Relaxed structures from a DFT study of CoCp(CO)2 adsorbed on α-quartz SiO2(0001) with 9.7 geminal silanols per nm²

They can include metastable forms and reference structures, such as a clean host or a free molecule. Learned potentials proposed many of the starting structures, and made any amorphous part.

A slab (C7CoH33O86Si35), relaxed in r2SCAN+rVV10 with the first 56 atoms held:
162
Lattice="12.8783 0 0 -6.4392 11.153 0 0 0 30" pbc="T T F"
O 4.898 0.035 5
H 0.004 0.703 5.009
O 0.299 1.628 5
H 8.283 2.296 5.009
O 8.578 3.221 5
H 3.683 3.89 5.009
O 3.978 4.815 5
H -0.916 5.483 5.009
O -0.621 6.408 5
H 7.363 7.076 5.009
O 7.658 8.001 5
H 2.764 8.669 5.009
O 3.058 9.595 5
H -1.836 10.263 5.009
H 6.634 0.006 5.192
H 2.035 1.599 5.192
H 10.314 3.192 5.192
H 5.714 4.786 5.192
H 1.115 6.379 5.192
H -3.485 7.972 5.192
H 4.794 9.565 5.192
O 7.541 0.274 5.441
O 2.942 1.867 5.441
O -1.658 3.46 5.441
O 6.621 5.053 5.441
O 2.022 6.647 5.441
O -2.578 8.24 5.441
O 5.701 9.833 5.441
Si 4.106 0.968 6.098
Si -0.493 2.562 6.098
Si 7.786 4.155 6.098
Si 3.187 5.748 6.098
Si -1.413 7.341 6.098
Si 6.866 8.935 6.098
Si 2.267 10.528 6.098
O 9.677 0.513 6.697
O 5.077 2.107 6.697
O 0.478 3.7 6.697
O 8.757 5.293 6.697
O 4.157 6.887 6.697
O -0.442 8.48 6.697
O -5.042 10.073 6.697
O -0.869 1.538 7.291
O 7.41 3.131 7.291
O 2.81 4.724 7.291
O -1.789 6.317 7.291
O 6.49 7.911 7.291
O 1.891 9.504 7.291
O -2.709 11.097 7.291
Si 10.744 0.739 7.89
Si 6.144 2.333 7.89
Si 1.545 3.926 7.89
Si -3.054 5.519 7.89
Si 5.224 7.113 7.89
Si 0.625 8.706 7.89
Si -3.974 10.299 7.89
O 6.615 0.911 8.481
O 2.021 2.507 8.485
O 10.295 4.096 8.477
O 5.698 5.694 8.488
O 1.098 7.287 8.488
O -3.503 8.88 8.489
O 4.778 10.473 8.486
O 10.067 1.576 9.096
O 5.468 3.167 9.096
O 0.868 4.761 9.096
O 9.15 6.353 9.098
O 4.543 7.949 9.094
O -0.06 9.538 9.093
O -4.652 11.136 9.095
Si 1.749 1.477 9.699
Si 10.03 3.072 9.696
Si 5.429 4.661 9.701
Si 0.83 6.255 9.701
Si -3.77 7.847 9.703
Si 4.512 9.442 9.701
Si -0.102 11.033 9.692
O 4.884 0.089 10.364
O 0.298 1.692 10.375
O 8.581 3.284 10.379
O 3.975 4.864 10.374
O -0.621 6.46 10.38
O 7.657 8.05 10.381
O 3.061 9.657 10.381
O 7.474 0.113 10.816
O 2.889 1.714 10.822
O -1.7 3.323 10.806
O 6.569 4.894 10.823
O 1.974 6.491 10.82
O -2.625 8.082 10.821
O 5.659 9.676 10.814
Si 4.187 1.028 11.482
Si -0.407 2.64 11.479
Si 7.87 4.219 11.491
Si 3.274 5.809 11.483
Si -1.33 7.398 11.49
Si 6.949 8.991 11.492
Si 2.343 10.604 11.477
O 9.826 0.579 11.965
O 5.266 2.116 11.985
O 0.664 3.729 11.994
O 8.93 5.317 12.005
O 4.347 6.902 11.983
O -0.257 8.493 11.993
O -4.852 10.08 11.995
O 3.747 0.195 12.795
O -0.873 1.816 12.787
O 7.424 3.378 12.8
O 2.827 4.984 12.801
O -1.778 6.569 12.803
O 6.498 8.159 12.8
O 1.903 9.777 12.8
Si 10.771 0.882 13.249
Si 6.173 2.473 13.281
Si 1.576 4.08 13.288
Si -3.03 5.668 13.296
Si 5.256 7.245 13.285
Si 0.656 8.861 13.279
Si -3.942 10.445 13.287
O 5.11 10.744 13.833
O 6.915 1.224 13.998
O 2.315 2.829 13.998
O -2.285 4.409 13.994
O 6.004 5.99 13.981
O 1.403 7.619 14.001
O -3.189 9.205 14.004
H 0.613 0.014 14.236
H 6.5 0.355 14.175
H 1.894 1.973 14.213
H 10.182 3.551 14.203
H 5.588 5.127 14.176
H 0.999 6.744 14.177
H 3.352 7.929 14.232
H -3.615 8.359 14.244
H 4.679 9.944 14.187
O 1.568 0.195 14.285
H 8.893 1.541 14.263
O 9.852 1.704 14.328
H 4.29 3.17 14.277
O 5.245 3.362 14.293
H -0.287 4.777 14.317
O 0.662 4.991 14.295
H 7.985 6.385 14.322
O 8.943 6.56 14.321
O 4.308 8.099 14.309
H -1.221 9.559 14.29
O -0.267 9.755 14.294
H 2.427 10.073 15.832
O 6.981 8.789 16.1
O -0.255 1.711 16.319
C 6.167 9.455 16.571
C 12.133 0.742 16.704
C 2.894 10.097 16.805
H 3.565 7.995 17.113
Co 4.916 10.448 17.194
H 9.215 1.095 17.374
C 3.483 9.003 17.49
C 9.508 0.088 17.627
C 3.959 9.459 18.77
C 3.704 10.838 18.855
H 4.453 8.85 19.509
H 10.405 0.337 19.672

A slab (C7CoH33O86Si35), relaxed in r2SCAN+rVV10 with the first 56 atoms held:
162
Lattice="12.8783 0 0 -6.4392 11.153 0 0 0 30" pbc="T T F"
O 4.898 0.035 5
H 0.004 0.703 5.009
O 0.299 1.628 5
H 8.283 2.296 5.009
O 8.578 3.221 5
H 3.683 3.89 5.009
O 3.978 4.815 5
H -0.916 5.483 5.009
O -0.621 6.408 5
H 7.363 7.076 5.009
O 7.658 8.001 5
H 2.764 8.669 5.009
O 3.058 9.595 5
H -1.836 10.263 5.009
H 6.634 0.006 5.192
H 2.035 1.599 5.192
H 10.314 3.192 5.192
H 5.714 4.786 5.192
H 1.115 6.379 5.192
H -3.485 7.972 5.192
H 4.794 9.565 5.192
O 7.541 0.274 5.441
O 2.942 1.867 5.441
O -1.658 3.46 5.441
O 6.621 5.053 5.441
O 2.022 6.647 5.441
O -2.578 8.24 5.441
O 5.701 9.833 5.441
Si 4.106 0.968 6.098
Si -0.493 2.562 6.098
Si 7.786 4.155 6.098
Si 3.187 5.748 6.098
Si -1.413 7.341 6.098
Si 6.866 8.935 6.098
Si 2.267 10.528 6.098
O 9.677 0.513 6.697
O 5.077 2.107 6.697
O 0.478 3.7 6.697
O 8.757 5.293 6.697
O 4.157 6.887 6.697
O -0.442 8.48 6.697
O -5.042 10.073 6.697
O -0.869 1.538 7.291
O 7.41 3.131 7.291
O 2.81 4.724 7.291
O -1.789 6.317 7.291
O 6.49 7.911 7.291
O 1.891 9.504 7.291
O -2.709 11.097 7.291
Si 10.744 0.739 7.89
Si 6.144 2.333 7.89
Si 1.545 3.926 7.89
Si -3.054 5.519 7.89
Si 5.224 7.113 7.89
Si 0.625 8.706 7.89
Si -3.974 10.299 7.89
O 6.614 0.91 8.476
O 2.019 2.507 8.488
O 10.298 4.1 8.488
O 5.694 5.694 8.489
O 1.097 7.287 8.486
O -3.504 8.877 8.481
O 4.783 10.474 8.484
O 10.067 1.574 9.096
O 5.47 3.167 9.098
O 0.864 4.762 9.094
O 9.139 6.351 9.092
O 4.547 7.95 9.095
O -0.051 9.543 9.096
O -4.65 11.133 9.097
Si 1.75 1.474 9.701
Si 10.03 3.068 9.702
Si 5.429 4.661 9.704
Si 0.832 6.255 9.701
Si -3.782 7.845 9.692
Si 4.51 9.444 9.699
Si -0.089 11.039 9.696
O 4.903 0.097 10.38
O 0.298 1.679 10.377
O 8.579 3.273 10.381
O 3.979 4.863 10.384
O -0.619 6.469 10.381
O 7.644 8.055 10.365
O 3.059 9.661 10.374
O 7.5 0.139 10.804
O 2.892 1.708 10.823
O -1.704 3.305 10.82
O 6.576 4.896 10.82
O 1.98 6.489 10.814
O -2.645 8.078 10.815
O 5.65 9.681 10.822
Si 4.191 1.033 11.491
Si -0.405 2.625 11.485
Si 7.87 4.213 11.49
Si 3.27 5.806 11.494
Si -1.336 7.418 11.476
Si 6.948 8.995 11.483
Si 2.354 10.61 11.478
O 9.863 0.545 11.994
O 5.253 2.131 12.005
O 0.666 3.719 11.987
O 8.944 5.308 11.992
O 4.347 6.895 11.996
O -0.292 8.546 11.96
O -4.852 10.082 11.986
O 3.744 0.195 12.801
O -0.852 1.8 12.803
O 7.421 3.385 12.803
O 2.818 4.976 12.803
O -1.775 6.593 12.8
O 6.507 8.164 12.796
O 1.887 9.785 12.785
Si 0.653 8.851 13.245
Si 10.776 0.896 13.289
Si 6.17 2.484 13.296
Si 1.575 4.063 13.289
Si -3.023 5.677 13.279
Si 5.256 7.261 13.288
Si -3.945 10.441 13.281
O 1.429 7.56 13.828
O 6.914 1.226 13.996
O 2.324 2.807 13.984
O -2.276 4.435 14.002
O 6.009 6.02 14.005
O -3.203 9.193 13.999
O 5.075 10.797 13.997
H 6.504 0.365 14.199
H 1.907 1.945 14.18
H 10.198 3.56 14.178
H -0.327 4.747 14.239
H 5.584 5.172 14.242
H 0.998 6.76 14.183
H 3.371 7.981 14.237
H -3.617 8.324 14.176
H 4.652 9.942 14.215
O 1.565 0.177 14.293
H 8.913 1.591 14.32
O 9.861 1.807 14.295
H 4.305 3.199 14.32
O 5.262 3.376 14.32
O 0.629 4.919 14.313
H 7.978 6.375 14.289
O 8.932 6.571 14.292
O 4.327 8.163 14.286
H -1.227 9.513 14.253
O -0.269 9.676 14.318
H -5.829 11.138 14.277
H -1.266 6.988 15.764
O 3.255 5.656 16.166
O 2.515 9.742 16.286
C 2.44 6.341 16.608
C -0.826 7.033 16.748
C 2.002 8.789 16.681
H -0.196 4.93 17.132
Co 1.19 7.365 17.182
H -0.926 9.2 17.254
C -0.272 5.949 17.479
C -0.655 8.196 17.542
C 0.176 6.434 18.758
C -0.059 7.818 18.798
H 0.642 5.84 19.528
H 0.191 8.49 19.603
